Calculated properties

MgTl₂Te₂ [Ibam]; r2SCAN+SOC; r2SCAN band gap with spin-orbit coupling 1.28 eV
VPb₂Br₆ [R-3]; r2SCAN+U+rVV10; effective mass of conduction electrons within the a–b plane 0.49 m_e; electron m* (∥ c) 0.47 m_e
RbAgPuSe2S [P21/m]; r2SCAN+rVV10; heat of formation -1.3 eV per atom
ThMo2Si2C [P4/mmm]; r²SCAN; nearest-neighbour Mo–C distance 2.12 Å; nearest-neighbour Si–Si distance 2.37 Å; nearest-neighbour Th–C distance 2.68 Å